Calculations on amorphous As27Se40.9Te32.1 with HSE (remark: a learned potential made the glass) yield a calculated electronic gap not counting tail states of 1.74 eV.

With HSE, we obtain for amorphous As24Ge11.5Ga10Se54.5 (remark: a learned potential made the glass) a calculated electronic gap not counting tail states of 2.19 eV.

With HSE, we obtain for a-Ga0.12Ge0.115As0.24Te0.299S0.226 (remark: a learned potential made the glass) a calculated electronic gap not counting tail states of 1.68 eV.

Calculations on amorphous Ge17Se83 with HSE (remark: a learned potential made the glass) yield a calculated electronic gap not counting tail states of 2.31 eV.